Calculated properties

Crystal & Case & Theory & Remark & Vacuum potential energy step change from the unmodified surface, relative to the deep-slab potential [eV] \\
\hline
OH-terminated a-HfO$_2$ (6.7 OH/nm² before exposure) after taking up 6.7 HF/nm² & in-plane supercell area: 1.20 nm2 & RPBE//r²SCAN+rVV10 & a rebuilt layer, which a real surface needn't reach; one patch of a glass that a learned potential made & 0.82 \\
(0001) surface of α-Al$_2$O$_3$ with 5.1 HCl per nm² adsorbed on the clean surface & in-plane supercell area: 1.37 nm2 & RPBE//r²SCAN+rVV10 & - & 2.53 \\
AlN(10-10), with one F on each top Al and one H on each top N, after adsorbing 4.3 HF per nm² & 0.93 nm² cell & HSE06//r²SCAN+rVV10 & a rebuilt layer, which a real surface needn't reach & -0.83 \\
Si(111) with top-site H termination (one H per top Si atom) and 7.8 I per nm² substituted for H & in-plane supercell area: 1.15 nm2 & RPBE//r²SCAN+rVV10 & r2SCAN+rVV10 missed its lab check on level shifts & 0.22 \\
fluorinated wurtzite ZnO(0001) (5.6 bridging F/nm²) after substitution of 0.9 O/nm² by 2 F each & in-plane supercell area: 1.08 nm2 & HSE06//r²SCAN+rVV10 & a rebuilt layer, which a real surface needn't reach; the polar slab has an unscreened field & 0.23 \\
α-cristobalite SiO2(101) with 4.9 F per nm², after replacing 2.5 O per nm² by 2 F each & 1.63 nm² cell & RPBE//r²SCAN+rVV10 & - & 0.08 \\
initially clean beta-Si$_3$N$_4$(10$\bar{1}$0) after adsorption of 1.5 × 10¹⁴ HF molecules/cm² & in-plane supercell area: 1.32 nm2 & RPBE//r²SCAN+rVV10 & a rebuilt layer, which a real surface needn't reach & -0.30 \\
restructured clean β-Ga$_2$O$_3$(010) after O-to-F exchange of 2.9 O nm⁻² at 2 F per O removed & in-plane supercell area: 1.37 nm2 & HSE06//r²SCAN+rVV10 & a rebuilt layer, which a real surface needn't reach & -0.95 \\
initially bare anatase TiO2(101), after adsorbing 7.8 HBr per nm² & 1.16 nm² cell & RPBE//r²SCAN+rVV10 & a rebuilt layer, which a real surface needn't reach & 0.97 \\
MoS$_2$ monolayer with O on 0.7 S sites per nm² & in-plane supercell area: 1.40 nm2 & rev-vdW-DF2//r²SCAN+rVV10 & - & 0.07 \\